First-principles data

optPBE-vdW predicts that D03 Cu₃Al has a DOS within ~0.2 eV of EF of 0.272 states/eV per atom and an avg. Fermi velocity vF of 11.85 10⁵ m/s. WC gives Ni₂AuCu₃ [P4/mmm] a DOS within ~0.2 eV of EF of 0.698 states/eV per atom. r²SCAN predicts that InGa4P2Sb3 [R3m] (at 4 GPa) has a DOS within ~0.2 eV of EF of 0.025 states/eV per atom. GGA-PBEsol predicts that La₃Zn₂Ga [P4/mmm] (-0.75% (100) biaxial strain) has a DOS within ~0.2 eV of EF of 1.036 states/eV per atom, an E(ε) − E(0) of 0.467 meV/atom and a direction-averaged in-plane stress σip (positive for tension) of -0.444 GPa.